MnAl2Te4 [I-42m], +5.4% shear strain between [001] and [100]; PBEsol; magnetic moment 0.00 μB per atom
TiVO4 [No. 65], -2.4% biaxial strain parallel to (100); PBE; magnetic moment 0.17 μB per atom
Ge2VSbS5 [P3m1]; HSEsol; magnetic moment 0.22 μB per atom
Mn4Ir3RhSi4 [No. 6], -2.4% axial strain in the [010] direction; LAK; magnetic moment 1.28 μB per atom
WReS3Te [No. 156]; r2SCAN+rVV10; magnetic moment 0.12 μB per atom
hcp nickel; PBE; magnetic moment 0.65 μB per atom; vs experiment: Ni (Fm-3m): saturation moment per atom 0.6 μB (bulk)
chromic fluoride [No. 167], +1.2% biaxial strain parallel to (0001); PBE; magnetic moment 0.75 μB per atom
LiMgFeF6 [No. 163]; PBE+U; magnetic moment 0.56 μB per atom
TaNb2TiCo8 [No. 156]; r2SCAN (remark: doubtful); magnetic moment 0.94 μB per atom
PtNi3 [No. 65], sheared by +4.5% between the [010] and [100] axes; PBE; magnetic moment 0.57 μB per atom; vs experiment: unstrained Ni0.75Pt0.25 (alloy): saturation moment per atom 0.44 μB
K2CoV2O7 [P-421m]; r2SCAN; magnetic moment 0.25 μB per atom
Co4Al3Fe [No. 123]; LDA; magnetic moment 0.66 μB per atom
Fe2NiP2O8 [P21/c]; PBE+U; magnetic moment 0.00 μB per atom
VMoS2Se2 [No. 187]; PBE; magnetic moment 0.15 μB per atom
MnTi2SnO6 [No. 146], +0.5% biaxial strain parallel to (0001); PBEsol; magnetic moment 0.50 μB per atom
MnCrAsCl [No. 156], pressure: 4 GPa; PBE; magnetic moment 1.78 μB per atom